r2SCAN gives C2/m β-Ga₂O₃ with 1.67% H substitution on the O sublattice (9.5×10²⁰ dopants/cm³) (r2SCAN cell dimensions of the dopant-free crystal, periodic neutral dopants, site 3-fold coordinated by Ga (1 of these tetrahedral), local point group m, spin-orbit effects excluded) (remark: not checked against measurements; another form is close in energy, and other methods may prefer it) a Fermi energy referenced to the CBM (RBA, dopant-free host, same electron density) of 1.043 eV and a D(EF) for rigid bands of the pure host at matched electron density of 1.7e+21 per eV per cm³.
LAK on r2SCAN geometries predicts that InAs (F-43m) at 6.25% Se occupancy of the As site (1.1×10²¹ Se atoms per cm³) (non-SOC calculation, ordered array of charge-neutral dopants, undoped r2SCAN+rVV10 cell parameters) (remark: not checked against measurements; the sampled k-points may miss some valleys) has a height of the Fermi level above the conduction band bottom of 1.308 eV.
HSE06 on r2SCAN geometries predicts that R3m-phase InGaZnO₄ doped on the Zn site at Ta/(Ta + Zn) = 25 at.% (3.1×10²¹ Ta atoms/cm³) (Ga/Zn layer-ordered crystal, periodic neutral dopants on Cs sites, pristine r2SCAN cell, no SOC) (remark: not checked against measurements; another form is close in energy, and other methods may prefer it; the Fermi level is uncertain) has a height of the Fermi level above the conduction band bottom of 2.772 eV.
HSE06 on r2SCAN geometries predicts that P-doped Ge (Fd-3m, 3.4×10²⁰ cm⁻³, 0.781 at.% substitutional P) (periodic arrangement of neutral dopant atoms, undoped bulk r2SCAN cell dimensions, without spin-orbit coupling, E_CBM evaluated at L) (remark: not checked against measurements; the sampled k-points may miss some valleys) has an EF − EC (undoped host with the same number of electrons in jellium) of 0.295 eV.
TASK on r2SCAN geometries predicts that heavily antimony-doped 3C-SiC (F-43m, doping concentration 1.5×10²¹ cm⁻³, 3.12% C-site substitution) (regularly spaced neutral dopants, constrained to the pristine r2SCAN cell, no SO coupling) (remark: not checked against measurements) has an EF − EC (undoped host with the same number of electrons in jellium) of 0.691 eV.
LAK on r2SCAN geometries gives antimony-doped 4H-SiC (P6_3mc) containing 1.3×10²¹ cm⁻³ of substitutional Sb_Si (2.78% of that sublattice) (ordered neutral k-site dopants, 4 C neighbors, undoped-host lattice (r2SCAN), site sym. 3m, w/o SOC) (remark: not checked against measurements; another form is close in energy, and other methods may prefer it) a height of the Fermi level above the conduction band bottom of 0.374 eV.
r2SCAN gives SnO₂ (P42/mnm) doped on the Sn site at an atomic ratio Mo/(Mo + Sn) = 3.12% (8.6×10²⁰ cm⁻³) (regularly spaced neutral dopants, constrained to the pristine r2SCAN cell, no SO coupling) (remark: not checked against measurements; dopant states pin the Fermi level, so the carrier count is an estimate) a Fermi energy referenced to the CBM (RBA, dopant-free host, same electron density) of 0.299 eV and a D(EF) for rigid bands of the pure host at matched electron density of 4.7e+20 per eV per cm³.
LAK on r2SCAN geometries gives ZnO (hexagonal, P63mc) with 6.25% F occupancy on the O site (2.6×10²¹ cm⁻³) (regularly spaced neutral dopants, constrained to the pristine r2SCAN cell, no SO coupling) (remark: not checked against measurements) a Fermi energy referenced to the CBM (RBA, dopant-free host, same electron density) of 1.737 eV and a D(EF) for rigid bands of the pure host at matched electron density of 3.3e+21 per eV per cm³.
LAK on r2SCAN geometries predicts that Ge (Fd-3m) with P on 3.12% of the Ge sites (1.4×10²¹ cm⁻³) (periodic array of neutral dopants, at the undoped r2SCAN lattice, no spin-orbit coupling, conduction band edge taken at L) (remark: not checked against measurements; the Fermi level is uncertain; the sampled k-points may miss some valleys) has a height of the Fermi level above the conduction band bottom of 0.485 eV.
LAK on r2SCAN geometries predicts that GaN (P63mc) with Ge on 6.25% of the Ga sites (2.7×10²¹ cm⁻³) (periodic array of neutral dopants, at the undoped r2SCAN lattice, no spin-orbit coupling) (remark: not checked against measurements) has a Fermi energy referenced to the CBM (RBA, dopant-free host, same electron density) of 1.853 eV and a D(EF) for rigid bands of the pure host at matched electron density of 3.6e+21 per eV per cm³.
r2SCAN predicts that SiGe (F-43m) at a substitutional Sb doping level of 3.7×10²⁰ cm⁻³ (Ge-site dopant fraction x = 1.56%) (ordered alloy supercell, periodic charge-neutral doping, pristine r2SCAN lattice constants, SOC not included) (remark: not checked against measurements) has a height of the Fermi level above the conduction band bottom of 0.146 eV.
r2SCAN gives β-Ga2O3 (C2/m) with Ta on 2.5% of the Ga sites (9.5×10²⁰ cm⁻³) (periodic array of neutral dopants, site beside 6 O, at the undoped r2SCAN lattice, no spin-orbit coupling) (remark: not checked against measurements) a height of the Fermi level above the conduction band bottom of 1.050 eV.
LAK on r2SCAN geometries predicts that ZnO (hexagonal, P63mc) with 2.78% La occupancy on the Zn site (1.2×10²¹ cm⁻³) (regularly spaced neutral dopants, constrained to the pristine r2SCAN cell, no SO coupling) (remark: not checked against measurements) has a height of the Fermi level above the conduction band bottom of 1.144 eV.
HSE06 on r2SCAN geometries gives F-43m 3C-SiC with 1.56% P occupancy of the C site (7.6×10²⁰ cm⁻³) (regularly spaced neutral dopants, constrained to the pristine r2SCAN cell, no SO coupling) (remark: not checked against measurements) an EF − EC (undoped host with the same number of electrons in jellium) of 0.436 eV.